{"compound": "AgZrSc2", "space_group": "Fm-3m", "system": "(3 1 1) facet", "method": "DFT (r2SCAN)", "work function [eV]": 3.2}
{"compound": "ZnCa5O6", "space_group": "C2/m", "method": "r2SCAN+rVV10", "density [g/cm^3]": 3.86, "E_hull (compound itself excluded from the hull) [meV per atom]": 54, "cohesive energy [eV per atom]": 5.44}
{"compound": "FeZr3Si3", "space_group": "C2/m", "method": "r2SCAN, with faces that a learned potential relaxed and DFT didn't", "nanoparticle formation energy ΔE_f at a size of 5 nm, using slab models relaxed only with a machine-learned interatomic potential [eV per atom]": -0.555}
{"compound": "Sn3Ti2", "space_group": "Cmce", "system": "(0 1 0) facet, slab: large", "method": "DFT (r2SCAN)", "meta-GGA (r2SCAN) adsorption energy for *C [eV]": 2.39}
{"compound": "Zr5Sb3O", "space_group": "P63/mcm", "method": "DFT (r2SCAN)", "r2SCAN full-QHA average linear CTE at 300 K [×10⁻⁶ K⁻¹]": 12.4, "degree of cancellation of the positive thermal expansivity contribution by negative-γ phonon modes at T = 300 K (r2SCAN meta-GGA) [%]": 0.00}
{"compound": "ScC", "space_group": "I4/mmm", "experiment": "ScC (Fm-3m): density = 3.59 g/cm³", "method": "DFT (r2SCAN)", "density [g/cm^3]": 3.37, "E_hull (compound itself excluded from the hull) [meV per atom]": 401, "cohesive energy [eV per atom]": 6.01, "electronic DOS g(E_F) [per eV per atom]": 0.36}
{"compound": "Ti3SbH", "space_group": "Pm-3m", "method": "DFT-PBEsol", "bulk modulus K [GPa]": 141}
{"compound": "defect chalcopyrite CdIn2Te4", "space_group": "I-4", "experiment": "density = 5.9 g/cm³ (defect chalcopyrite)", "method": "DFT (r2SCAN)", "density [g/cm^3]": 5.56, "E_hull (compound itself excluded from the hull) [meV per atom]": -18, "cohesive energy [eV per atom]": 2.65}
{"compound": "NiAu3", "space_group": "P4/mmm", "system": "(001) surface", "method": "RPA, on RPBE's structures", "adsorption energy of CO in the random phase approximation [eV]": -0.22}
{"compound": "ordered Ba0.5Ca0.5I2", "space_group": "P2/c", "method": "r2SCAN+rVV10", "position of the hole polaron level relative to the valence band edge [eV]": 1.51, "hole self-trapping energy [eV]": 0.477}
{"compound": "Hf3Se4", "space_group": "I4132", "method": "r2SCAN+rVV10", "net magnetic moment μ [μ_B/atom]": 0.0}
{"compound": "Sr6Cu3N5", "space_group": "P42mc", "system": "interstitial F", "method": "DFT (r2SCAN)", "remark": "may include the filling of a band", "binding energy for single-F insertion [eV]": 4.96}